1. Ag2ZnSiO4 [Pc]: HSE06, of the electrons alone, at long wavelengths Δn 0.015, n 1.890
2. ZrO2 [Pca21]: r²SCAN, of the electrons alone, at long wavelengths Δn 0.068, n 2.245 [lab value: ZrO2 (baddeleyite, P21/c): size of the birefringence = 0.07 (single crystal, at 589 nm); ZrO2 (phase not stated): refractive index = 2.2 (average index)]
3. La2ZrO5 [Pnma]: r²SCAN, of the electrons alone, at long wavelengths Δn 0.063, n 2.230
4. rock-salt BaO [Fm-3m]: PBE0, of the electrons alone, at long wavelengths Δn 0.000, n 1.912 [lab value: refractive index = 1.98 (at 589 nm, made by fusion)]
5. Ti3Ge7O20 [Cmmm]: r²SCAN, of the electrons alone, at long wavelengths Δn 0.163, n 2.211
6. Ca2Ni(OH)6 [P21/c]: HSE06, on the structure from r²SCAN+U, of the electrons alone, at long wavelengths Δn 0.011, n 1.707
7. orthorhombic InVO4: HSE06, of the electrons alone, at long wavelengths Δn 0.051, n 1.907
8. Ag2HgGeS4 [Pc]: r²SCAN, of the electrons alone, at long wavelengths Δn 0.071, n 2.710
9. Pb3Mg3(TeO6)(PO4)2 [P321]: r²SCANh, of the electrons alone, at long wavelengths Δn 0.043, n 1.819
10. InAl2P3 [Imm2]: r²SCANh, of the electrons alone, at long wavelengths Δn 0.019, n 2.771
11. GaP3O9 [Cc]: r²SCAN, of the electrons alone, at long wavelengths Δn 0.016, n 1.617
12. Y2W2O7 [C2/m]: HSE06, on the structure from r²SCAN+U, of the electrons alone, at long wavelengths Δn 0.133, n 2.484
13. hexagonal Dy(OH)3 [P63/m]: r²SCANh, of the electrons alone, at long wavelengths Δn 0.050, n 1.747
14. hexagonal YGaO3 [P63cm]: r²SCANh, of the electrons alone, at long wavelengths Δn 0.001, n 1.934
15. Mn5O8 [C2/m]: HSE06, on the structure from r²SCAN, of the electrons alone, at long wavelengths Δn 0.362, n 2.468
16. Ba3SiO5 [I4/mcm]: r²SCAN0, of the electrons alone, at long wavelengths Δn 0.008, n 1.814
17. Cd5OS4 [I-4m2]: r²SCAN, of the electrons alone, at long wavelengths Δn 0.026, n 2.387
18. Ca4MnSe5 [I-4]: HSE06, on the structure from r²SCAN+rVV10, of the electrons alone, at long wavelengths Δn 0.001, n 1.964
19. BiScO4 [I41md]: r²SCANh, of the electrons alone, at long wavelengths Δn 0.084, n 2.228
20. Mn2TiO4 [Imma]: HSE06, on the structure from r²SCAN+U, of the electrons alone, at long wavelengths Δn 0.187, n 2.175
21. HgBeS2 [I-42d]: HSEsol, of the electrons alone, at long wavelengths Δn 0.118, n 2.520
22. LiGdO2 [Pnma]: HSE06, on the structure from r²SCAN+U, of the electrons alone, at long wavelengths Δn 0.112, n 1.875
23. BaSrO2 [R-3m]: r²SCANh, of the electrons alone, at long wavelengths Δn 0.002, n 1.895
24. Li2NiMn(PO4)2 [Pmc21]: HSE06, on the structure from r²SCAN+U, of the electrons alone, at long wavelengths Δn 0.016, n 1.704